DFT results

WC gives the (100) RbCaCl$_3$ surface [P4/mbm] (7.4 Å thin film) a specific surface energy of 0.28 J/m². r2SCAN predicts that the (10$\bar{1}$0) TaIrRh surface [P6$_3$/mmc] (15.2 Å thin film) has a specific surface energy of 2.51 J/m². PET-OMat-S (machine-learned potential) predicts that the (001) CrGe$_2$ surface [Pnma] (8.2 Å thin film) has a specific surface energy of 1.61 J/m². HSE06 gives the (10$\bar{1}$0) MgAu$_4$CuAl$_2$ surface [R$\bar{3}$m] (6.4 Å thin film) (remark: doubtful: it includes the strain energy of another functional's geometry) a specific surface energy of 1.01 J/m². PBEsol gives the (100) Ca$_2$CdBi$_2$ surface [Cmc2$_1$] (4.7 Å thin film) a specific surface energy of 0.69 J/m². vdW-DF2 predicts that the (100) Tc$_2$P$_3$ surface [C2/m] (20.4 Å thin film) (remark: doubtful: it includes the strain energy of another functional's geometry) has a specific surface energy of 0.77 J/m². r2SCAN gives the (100) surface of Rb2KOCl [Cmcm] (4.1 Å film) a specific surface energy of 0.22 J/m². PBEsol predicts that the (100) V$_2$MnPd$_6$ surface [C2/m] (8.1 Å thin film) (remark: doubtful) has a specific surface energy of 2.18 J/m².